Y4Pd2Ag (R-3m), (10-11)-oriented surface, 12.6 Å thin film | r²SCAN | mean distance to the nearest neighbour: 2.889 Å | distance between the film's outermost nuclei: 11.61 Å | shortest distance between two atoms: 2.770 Å
Nb11Mo (Cmmm), (0 1 0)-oriented surface, 6.9 Å thin film | r²SCAN | mean distance to the nearest neighbour: 2.788 Å | distance between the film's outermost nuclei: 4.591 Å | shortest distance between two atoms: 2.760 Å
Zr5Cu2Al (I4/mmm), (1 0 0)-oriented surface, 6.4 Å thin film | r²SCAN | mean distance to the nearest neighbour: 2.789 Å | distance between the film's outermost nuclei: 4.404 Å | shortest distance between two atoms: 2.642 Å
ScZr2Au6 (C2/m), (0 1 0)-oriented surface, 7.7 Å thin film | r²SCAN | mean distance to the nearest neighbour: 2.857 Å | distance between the film's outermost nuclei: 5.011 Å | shortest distance between two atoms: 2.815 Å
wolframite NiWO4, (0 1 0)-oriented surface, 5.6 Å thin film | HSE06 (remark: not the ground state) | mean distance to the nearest neighbour: 1.799 Å | distance between the film's outermost nuclei: 4.795 Å | shortest distance between two atoms: 1.747 Å
MgAg8Sn2 (C2/m), (1 1 0)-oriented surface, 7.9 Å thin film | r²SCAN | mean distance to the nearest neighbour: 2.817 Å | distance between the film's outermost nuclei: 7.038 Å | shortest distance between two atoms: 2.716 Å
BaPdCuSb2 (P4/nmm), (1 0 0)-oriented surface, 7.0 Å thin film | r²SCAN | mean distance to the nearest neighbour: 2.794 Å | distance between the film's outermost nuclei: 5.109 Å | shortest distance between two atoms: 2.582 Å
La3CoAl3Si2, thin (10-10)-oriented layer, around 12 Å in thickness, indices relative to the ordered structure's axes, outermost La exchanged for Sc | PBEsol | mean distance to the nearest neighbour: 2.619 Å | height between the outermost atoms: 10.16 Å | distance from a replaced site to the nearest atom of the rest of the film: 2.574 Å
C40 TiSi2 (P6222), (0001) surface, 8.7 Å film | r²SCAN | mean distance to the nearest neighbour: 2.553 Å | distance between the film's outermost nuclei: 6.621 Å | shortest distance between two atoms: 2.538 Å
SrNiSiN (P4/nmm), (1 0 0)-oriented surface, 7.5 Å thin film | r²SCAN | mean distance to the nearest neighbour: 2.025 Å | distance between the film's outermost nuclei: 5.821 Å | shortest distance between two atoms: 1.664 Å
Rh6CoPt2, thin (100)-oriented layer, around 11 Å in thickness, indices relative to the ordered structure's axes, outermost Rh exchanged for Cu | PBEsol | mean distance to the nearest neighbour: 2.566 Å | height between the outermost atoms: 9.694 Å | distance from a replaced site to the nearest atom of the rest of the film: 2.479 Å
Nb2Mo (I4/mmm), (0 0 1)-oriented surface, 4.9 Å thin film | r²SCAN | mean distance to the nearest neighbour: 2.693 Å | distance between the film's outermost nuclei: 2.846 Å | shortest distance between two atoms: 2.693 Å
AuInTe2 (P21), (1 0 0)-oriented surface, 13.7 Å thin film | PBEsol | mean distance to the nearest neighbour: 2.664 Å | distance between the film's outermost nuclei: 10.79 Å | shortest distance between two atoms: 2.593 Å
ordered WS1.5Te0.5 (C2/m), 2D form, 3L | r²SCAN+D3(BJ) | mean distance to the nearest neighbour: 2.453 Å | height between the outermost atoms: 16.54 Å | mean spacing of the layers: 6.522 Å
HfZr2Ga2 (P4/mbm), (1 0 1)-oriented surface, 11.5 Å thin film | r²SCAN | mean distance to the nearest neighbour: 2.710 Å | distance between the film's outermost nuclei: 10.49 Å | shortest distance between two atoms: 2.506 Å
Pd3CuZn (Cmcm), (0 1 0)-oriented surface, 8.3 Å thin film | r²SCAN | mean distance to the nearest neighbour: 2.564 Å | distance between the film's outermost nuclei: 6.272 Å | shortest distance between two atoms: 2.554 Å